Calculations on Li2Y3CuGe3 (Amm2) with r2SCAN yield a net magnetization of 0.00 μ_B/atom. With r2SCAN, we obtain for Na2CdSn (P63/mmc) a net magnetization of 0.00 μ_B/atom.